First-principles data

Crystal & Space group & Theory & Result \\
\hline
tetragonal AuLi2PS4 & No. 82 & r2SCAN shifted to the HSE06 gap & onset of direct absorption at 1 per μm 3.14 eV; theoretical onset above band gap 0.07 eV; onset of direct absorption at 10 per μm 3.73 eV; direct absorption at 589 nm 0.00 per μm; efficiency of an ideal solar cell 0.5 μm thick by direct absorption 3.1 % \\
rhombohedral V2TaScO6 & No. 146 & r2SCAN+U shifted to the HSE06 gap & refractive index at long wavelengths 2.34; electronic permittivity 5.47; refractive index at 589 nm 2.58; birefringence at long wavelengths 0.043; birefringence at 589 nm 0.072; onset of direct absorption at 1 per μm 2.66 eV \\